Computed values

amorphous-phase HfOF2, top Hf atom (originally bonded to 6 F) carrying 4 I (the surface has 4 F fewer), 1.39 nm² cell
functional: r2SCAN+rVV10
remark: a state may be metastable; one site of one small amorphous model
Bader charge of the Hf atom: 2.39 e
total Bader charge of the ligands: -2.12 e
Δz of the Hf atom (positive outward): 0.78 Å
shortest bond length between the Hf atom and the surface: 1.95 Å
remaining surface coordination of the Hf atom, ligands excluded: 2

fluorinated monoclinic HfO2(-111), with 18.3 F per nm², top Hf atom (originally bonded to 6 F; already out on the surface, 6.3 Å from its lattice site) carrying 1 Br (the surface has 1 F fewer), in a rebuilt form of the surface, 1.31 nm² cell
functional: r2SCAN+rVV10
remark: the surface has many rebuilt forms, and lower ones may exist; the surface is metastable, as it has a lower form
Bader charge of the Hf atom: 2.74 e
Δz of the Hf atom (positive outward): -0.01 Å
shortest bond length between the Hf atom and the surface: 2.19 Å
remaining surface coordination of the Hf atom, ligands excluded: 3

ordered Ga0.875Al0.125As in F-43m, no. 216, Hf replacing Al (HfAl), an ordered alloy
functional: r2SCAN
QTAIM charge of the Hf atom with the defect in the +1 charge state: 1.83 e
QTAIM charge of the Hf atom with the defect in the 0 charge state: 1.65 e

HfF4(100), top Hf atom (originally bonded to 6 F) carrying 1 en (en = ethylenediamine), 1.52 nm² cell
functional: r2SCAN+rVV10
Bader charge of the Hf atom: 2.86 e
total Bader charge of the ligands: 0.28 e
Δz of the Hf atom (positive outward): 0.12 Å
shortest bond length between the Hf atom and the surface: 2.11 Å
remaining surface coordination of the Hf atom, ligands excluded: 5